Calculated properties

We ran DFT-r2SCAN on Mn2CuAs2O8 [P-1] and found that its lattice constant a is 5.092 Å, its lattice constant b is 5.448 Å and its lattice constant c is 6.802 Å.
When Ga-site Cd (Cd_Ga) in trigonal Sc₃GaCN [No. 164] (1 of 6 replaced) is calculated with DFT-r2SCAN, the lattice constant a is 3.253 Å and the mean distance from the doped site to its 12 nearest neighbours is 3.202 Å.
When MgYNiCu [F-43m] is calculated with HISS+SOC, the theoretical band gap is 0.0 eV.
When orthorhombic Mo₂WPt₆Cu₃ [No. 65] is calculated with DFT-r2SCAN, the energy of formation is -0.3 eV per atom.